Computed values

| Formula | Space group | System | Theory | Remark | Result |
|---|---|---|---|---|---|
| diamond (C) | - | substitutional Mo impurity, net charge +2, off-centre Mo in the optimised geometry | hybrid DFT (HSE06) | from a small supercell, whose images affect the defect strongly | on-site IFC of Mo (softest axis) 37.4 eV/Å²; intermediate principal on-site spring constant k_mid of molybdenum 69.0 eV/Å²; largest eigenvalue of the on-site force-constant matrix of Mo 69.0 eV/Å² |
| wurtzite AlN(0001) thin film sandwiched between WSi2(110) electrodes under short-circuit conditions | - | 8 cation planes thick, tetragonal WSi2 strained to fit the film, abrupt single-domain model, polarized from bottom to top, with one N moved from the film's outermost layer into the electrode at the top interface, one per 75 Å², neutral cell | PBEsol on r²SCAN+rVV10 geometries | not checked against measurements; an electrode reconstructed | N transfer energy from the film into the electrode 4.08 eV |
| CoSi2 | Fm-3m, cubic | C1 fluorite lattice, fully relaxed shear along [1-10] on the (111) plane | DFT (r2SCAN) | past the first instability in r2SCAN | relative volume change at 14% shear strain 0.3 %; relative volume change at 17.5% shear strain 0.2 %; relative volume change at 21% shear strain 0.2 %; relative volume change at 24.5% shear strain 0.1 %; relative volume change at 28% shear strain -0.2 %; relative volume change at 31.5% shear strain -0.2 % |
| interstitial O atom in the vicinity of the a-Al2O3/a-SiO2 interface | - | 5.5 Å from interface 2 in a-Al2O3, bonded to 1 O for q = +2 and to 2 Al for q = -2 | DFT (r2SCAN) | one site in one model; shallow levels aren't counted; includes a wider rearrangement of the stack; the defect moves or rebonds away from this site; its depth differs with its charge | thermodynamically stable charge state with EF at the valence band maximum of amorphous Al2O3 1 e; q(EF = E_CBM), a-Al2O3 -2 e |
| GaN | - | pair made of a substitutional Mg impurity at the Ga site and a substitutional Mg impurity at the Ga site, charge -1, spin 1/2, about Cs symmetry, nucleus: N with 2 Ga at 1.93 Å and 2 Mg at 2.10 to 2.14 Å, with the most spin | r²SCAN on HSE06 geometries | - | ¹⁴N nuclear quadrupole coupling constant 3.16 MHz; integrated spin magnetization in the atom's Voronoi volume 0.550 electrons |
| TiN | Fm-3m, cubic | La diffusion via vacancies, substitutional on the Ti site, paired with V_Ti | optB86b-vdW on r²SCAN geometries | not checked against measurements; activation energies built on it missed their lab check | migration barrier in all three dimensions 3.48 eV; highest saddle-point energy for solute jumps, relative to the most stable solute–vacancy pair 2.27 eV |
| interstitial C atom in the vicinity of the a-HfO2/a-InGaZn4O7 interface | - | 1.1 Å into the amorphous InGaZn4O7 from interface 2, bonded to 3 O at charge +4, bonded to 1 In + 2 O at charge 0 | hybrid DFT (HSE06) | one site in one model; its depth differs with its charge | total spin magnetisation in charge state +4 0.00 μB; nearest-neighbor distance of the C atom, to O, charge state +4 1.224 Å; intrinsic atomic orbital (IAO) partial charge of C in charge state +4 0.75 e |
| a-Ga-Zn-O (cation ratio Ga:Zn = 5:1) | - | O atom (bonded to 3 Ga; 3.86 Å from the defect) (the lower in coupling of 2 such) at an O vacancy (charge 0; the missing O was bonded to 3 Ga; nearest metals Ga at 1.5 Å, Ga at 1.7 Å, Ga at 2.9 Å, Ga at 3.0 Å and Zn at 3.5 Å) | LAK on r²SCAN geometries | such values missed their lab check; a learned potential made the glass | ¹⁷O quadrupole coupling C_Q (eQV_zz/h) 4.33 MHz |